First-principles data

[TASK] a Ge dangling bond (backed by two Ge and one Si) with added OH near the interface of SiO2 on relaxed Si0.25Ge0.75(001), 0.5 Å into the Si0.25Ge0.75 from interface 2 (remark: one site in one model; one charge is only metastable; a lower structure may be missing; the passivant doesn't stay bonded at the defect; the defect moves or rebonds away from this site; its rebonding leaves an atom further out short of a bond; its depth differs with its charge; the same calculation in HSE06 missed its lab check): transition level above valence band of Si0.25Ge0.75 (0/-1) = 1.43 eV